{"compound": "rhombohedral LuCo3", "space_group": "R-3m", "method": "vdW-DF2", "site-resolved spin magnetic moment of Lu [μ_B]": 0.17, "site-resolved spin magnetic moment of Co [μ_B]": 1.51}